{"formula": "amorphous Al2O3 with 7.2 OH per nm²", "case": "reaction O-H* + MoCl5 → O-MoCl4* + HCl at a full inhibitor layer of benzenethiol (bound by PhSH + OH* → C6H5S* + H2O; 2.7 per nm²), 1.11 nm² cell", "xc": "r²SCAN+rVV10", "remark": "not checked against measurements; from a constrained structure, not a true saddle; one patch of a glass that a learned potential made; the slab has a lower form", "ETS − E(separated reactants) [eV]": -0.10, "activation energy Ea referenced to the adsorbed state [eV]": 1.58, "ΔE‡ shift of the TS level by the inhibitor (inhibited − uninhibited, best site on each) [eV]": 1.21}
{"formula": "isolated system of one neutral arsenic atom and one neutral zirconium atom", "case": "lowest electronic state found, relative to the separate atoms", "xc": "scalar-relativistic CCSD(T)", "remark": "not checked against measurements", "interaction potential at an internuclear distance of 0.4 Å [eV]": 3924.5, "interaction potential at an internuclear distance of 0.45 Å [eV]": 2816.1, "interaction potential at an internuclear distance of 0.5 Å [eV]": 2091.9, "interaction potential at an internuclear distance of 0.6 Å [eV]": 1118.1, "interaction potential at an internuclear distance of 0.7 Å [eV]": 631.6, "interaction potential at an internuclear distance of 0.8 Å [eV]": 383.7}
{"formula": "the reaction CH2OH* → HCHO* + H* on Si-terminated IrSi(011) (axes b < a < c)", "xc": "r²SCAN+rVV10//rev-vdW-DF2", "remark": "the same calculation in rev-vdW-DF2 missed its lab check", "forward barrier Ea,fwd, referenced to the adsorbed reactant [eV]": 0.50}
{"formula": "otherwise H-covered GaN(0001), with one In atom in the nearest like top site that isn't bonded to the site", "case": "reaction NH3(g) + CH3* → NH2* + CH4(g) (exchange with a surface group; the molecule's H atom bonds to the surface group's C atom, and the rest of the molecule stays on the surface) at a surface Ga atom, H on three top atoms in four, a neighbouring Ga bears H, 1.05 nm² cell", "xc": "r²SCAN+rVV10", "q_Bader of the reacting Ga atom at the TS [e]": 1.64, "q_Bader of the reacting C atom at the TS [e]": -0.43, "q_Bader of the reacting N atom at the TS [e]": -1.26, "q_Bader of the reacting H atom at the TS [e]": 0.33}
{"formula": "α-quartz silicon(IV) oxide", "case": "Se on the O site, net spin 2 μB at charge +2 and 1 μB at charge +1, in a metastable form at charge +2", "xc": "HISS", "remark": "one vibration describes it poorly; such values missed their lab check", "Huang–Rhys factor S for relaxation in charge state +2 from the geometry of charge state +1": 45, "effective phonon energy ħΩ in charge state +2, along the +2/+1 configuration coordinate [meV]": 53, "Huang–Rhys factor S for relaxation in charge state +1 from the geometry of charge state +2": 44, "effective phonon energy ħΩ in charge state +1, along the +2/+1 configuration coordinate [meV]": 34}
{"formula": "NbSi2", "sg": "P6222", "case": "interstitial H", "xc": "r2SCAN meta-GGA", "remark": "not checked against measurements", "formation energy above that of the most favorable H site, at the Nb-rich extreme where the formation energy of a native defect falls to zero [eV]": 0.00, "formation energy above that of the most favorable H site, at the Si-rich extreme where the formation energy of a native defect falls to zero [eV]": 0.33, "formation energy relative to the most stable H site, at the midpoint of the chemical potential range [eV]": 0.00}
{"formula": "cation-deficient rocksalt AlN with 18.8% Si and 6.25% compensating vacancies on the cation sublattice", "case": "stress-free, one quasi-random Al36Si9N48 cell", "xc": "r²SCAN+rVV10", "remark": "this method missed its lab check", "total energy difference with respect to the wurtzite phase [meV per formula unit]": 343.0}
{"formula": "gas-phase dissociation Cu(acac)(NCMe)⁻ → Cu(NCMe)⁻ (as loosely held pieces) + acac", "case": "NCMe: acetonitrile, acac: acetylacetonato", "xc": "ωB97M-V//ωB97X-D3(BJ)", "remark": "not checked against measurements; the ion is at best metastable; a dipole-bound anion wouldn't show in this basis", "0 K dissociation energy [eV]": 2.90}
{"formula": "the gas-phase reaction SnMe3(hfac) → SnMe3 + hfac", "case": "hfac: hexafluoroacetylacetonato", "xc": "ωB97M-V//PBE0-D3(BJ)", "remark": "not checked against measurements", "DH_298 (bond dissociation enthalpy) [kJ mol⁻¹]": 356.5, "Gibbs free energy of reaction at 298 K and 1 bar [kJ mol⁻¹]": 299, "Gibbs free energy of reaction at 500 K and 1 bar [kJ mol⁻¹]": 257, "Gibbs free energy of reaction at 700 K and 1 bar [kJ mol⁻¹]": 216}
{"formula": "substitutional F at the O site in an amorphous SiO2 stack between Mo(110) electrodes with 1.8 extra O/nm²", "case": "3.2 Å from the electrode's outer plane at interface 1, in the amorphous SiO2, at a site bonded to 2 Mo + 1 Si, 8.9×10¹³ per cm²", "xc": "HSE06 hybrid DFT", "remark": "one site in one model; the defect moves or rebonds away from this site; includes another atom's leaving its site", "number of electrons donated to the metal gate by the defect, Bader partitioning": -0.16, "Q_Bader(F) [e]": -0.90}
{"formula": "regular O atom near the a-SiO2/a-InGaZnO4 interface (model 2)", "case": "0.5 Å into the amorphous InGaZnO4 from interface 1, total charge +1, reaction: O-H → H on another O, sought towards the channel's middle", "xc": "HISS", "remark": "one path at one site in one model; an end point may not be fully relaxed; may include a change elsewhere in the stack; not checked against measurements", "activation energy of the reverse reaction [eV]": 0.55}
{"formula": "HfN(100) surface step HfNBr2(a) → HfBr2(a) + N(a) (Hf/N-terminated face)", "xc": "rev-vdW-DF2", "d(Hf–N) at the transition state for the bond being cleaved [Å]": 2.86, "ν_imag of the transition state (magnitude, slab frozen) [1/cm]": 83, "Bader charge on the adsorbate in the transition state (net) [e]": -1.38, "ZPE difference between transition state and initial state [eV]": -0.04}
{"formula": "gaseous GeH(OH)2", "case": "name: hydridodihydroxogermanium", "xc": "ωB97M-V//ωB97X-D3(BJ)", "E(cation//cation) − E(cation//neutral) [eV]": -1.21, "E(anion//anion) − E(anion//neutral) [eV]": -0.81}
{"formula": "OH-terminated m-HfO2(-111) (terminal OH: 2.3 nm⁻², bridging OH: 2.3 nm⁻²)", "case": "C atom (in C9H21HfO3; bonded to 3 H and C; one of 6 alike) of the adsorbed product of the step O-H* + Hf(OiPr)4 → O-Hf(OiPr)3* + iPrOH, coverage 0.76 per nm²", "xc": "HSE06 ΔSCF on r²SCAN+rVV10 geometries", "remark": "not checked against measurements; the product may have lower forms", "core-level C 1s binding-energy shift (relative to C bonded to 3 H and C in gaseous Hf(OiPr)4) [eV]": -0.24}
{"formula": "Rh(111) surface reaction step RhCl(PF3)2(s) + AlH3(s) → Rh(PF3)2(s) + AlH3Cl(s), with (s) denoting an adsorbed surface species", "xc": "harmonic transition-state theory on r²SCAN+rVV10//rev-vdW-DF2", "remark": "the same calculation in rev-vdW-DF2 missed its lab check on barriers; the slab's lower magnetic state isn't used", "log10 of the forward rate constant in s⁻¹ at 200 °C, per site at unit coverages": 7.3, "log10 of the forward rate constant in s⁻¹ at 300 °C, per site at unit coverages": 8.2, "log10 of the forward rate constant in s⁻¹ at 400 °C, per site at unit coverages": 8.8, "log10 of the site-normalized backward rate constant in s⁻¹ at unit coverages, 300 °C": 1.9}
{"formula": "gas-phase ion-pair formation e⁻ + SiCl(NMe2)2 → SiCl(NMe2)⁺ + NMe2⁻ + e⁻", "xc": "ωB97M-V//ωB97X-D3(BJ)", "remark": "not checked against measurements", "thermochemical threshold Eth(0 K) [eV]": 9.97}
{"formula": "intermediate of the gas-phase oxidative addition Rh(acac)(CO) + CH4 → RhH(acac)(CH3)(CO)", "case": "singlet, with both the old and the new bonds; acac: acetylacetonate", "xc": "PW6B95-D3(BJ)//ωB97X-D3(BJ)", "remark": "not checked against measurements", "relative enthalpy at 298 K (vs. separated reactants) [kJ mol⁻¹]": -52.8}
{"formula": "zirconium monosilicide", "sg": "Cmcm, orthorhombic", "case": "Si_Zr–V_Zr defect complex", "xc": "RPBE + transition-state theory with r²SCAN vibrations", "remark": "the same calculation in r2SCAN missed its lab check on diffusion in compounds; a lower path may exist", "log₁₀ of the defect's own diffusivity parallel to b (cm²/s, not multiplied by defect concentration) at 300 °C": -28.5}
{"formula": "InGaZnO4 in a low-density amorphous state at 5.53 g/cm³", "case": "Zn atom (bonded to 5 O; to 4 O without the defect; 2.90 Å from the defect) at interstitial H (charge +1; as a hydroxyl; nearest metals Zn at 2.3 Å, Ga at 2.4 Å, Zn at 2.8 Å, Zn at 2.9 Å and Zn at 3.1 Å)", "xc": "LAK on r²SCAN geometries", "remark": "such values missed their lab check; a learned potential made the glass", "⁶⁷Zn NMR quadrupolar coupling parameter C_Q [MHz]": 20.3}
{"formula": "the reaction WCl6* + SiH3* → WCl5* + SiH3Cl* on W(110)", "xc": "rev-vdW-DF2", "remark": "this method puts whole depositions too far uphill", "reaction energy for separately adsorbed reactants and products [eV]": -3.15}
{"formula": "dissociation of C2H5NO2 into H⁺ and C2H4NO2⁻ in aqueous solution", "case": "ligand, in any protonation state: acetohydroxamate", "xc": "r²SCAN-D4/SMD//B3LYP-D4 with 12 explicit outer waters", "remark": "the method's mean absolute error on like measurements is 2.0 log units", "negative base-10 logarithm of the acid dissociation constant at 25 °C": 4.7}
{"formula": "initially bare Mo(110), then modified (added H: 3.6 per nm²)", "case": "recoil ejection of Mo from the surface, kick along the outward normal to the Mo atom, which has 10 Mo-Mo and 1 Mo-H bonds to the surface and lies 1.07 Å below the highest atom, 0.84 nm² cell at 0 K, one trajectory after a recoil of 8.206 eV", "xc": "r²SCAN molecular dynamics", "instantaneous restoring force experienced by Mo at time 13.99 fs [eV/Å]": 2.77, "instantaneous restoring force experienced by Mo at time 27.19 fs [eV/Å]": 2.38, "instantaneous restoring force experienced by Mo at time 42.59 fs [eV/Å]": 2.52, "instantaneous restoring force experienced by Mo at time 60.19 fs [eV/Å]": 2.24, "instantaneous restoring force experienced by Mo at time 79.99 fs [eV/Å]": 1.97, "instantaneous restoring force experienced by Mo at time 104.19 fs [eV/Å]": 1.49}
{"formula": "an O vacancy near the interface of SiO2 on Si(001) (model 2)", "case": "1.4 Å into the amorphous SiO2 from interface 1, total charge 0, reaction: Si-Si + H2O → Si-OH + H-Si", "xc": "HSE06 + transition-state theory with a kT/h prefactor", "remark": "one path at one site in one model; the reactants have a lower arrangement; not checked against measurements", "common logarithm of the forward rate coefficient in s⁻¹, with zero-point correction, at 125 °C": -1.8, "common logarithm of the forward rate coefficient in s⁻¹, with zero-point correction, at 400 °C": 4.5}
{"formula": "AcOOH-mediated oxidation of the silicon model compound SiH(SiH3)F–SiH3 at its Si–Si bond in water", "case": "3 further explicit waters, etchant at 1 mol/L, multistep oxidation", "xc": "r²SCAN-D4/SMD//B3LYP-D4", "remark": "this method missed its lab check", "Gibbs free energy barrier at 25 °C (largest rise from the reactants or any preceding minimum) [kJ mol⁻¹]": 32.6, "base-10 logarithm of the per-bond Eyring rate in s⁻¹ at 25 °C and an etchant concentration of 1 mol L⁻¹": 7.1}